Calculated properties

compound & system & theory & remark & result \\
\hline
zircon-type HfSiO₄ & N–P complex (N(O)–P(Si)), in its lowest form at each charge & DD-r²SCAN & not checked against measurements & lowest principal value of the elastic dipole tensor for q = -2, E_F = E_VBM (positive = expansive) 8.8 eV; intermediate principal component of the defect elastic dipole in charge state -2, Fermi energy at the valence-band maximum, positive for a defect that expands the host 9.6 eV; P_max(q = -2, E_F = E_VBM), largest eigenvalue of the elastic dipole tensor (positive = expansion) 23.1 eV \\
wurtzite AlN & B–Sc complex (B(Al)–Sc(Al)), in its lowest form at each charge & hybrid DFT (HSE06) & not checked against measurements & lowest principal elastic dipole moment at charge 0 (positive sign: defect expands the lattice) -7.3 eV; intermediate eigenvalue of the elastic dipole tensor in charge state 0 (positive for lattice expansion) -4.3 eV; maximum eigenvalue of the elastic dipole tensor P_ij for q = 0 (positive = expansive) -1.8 eV \\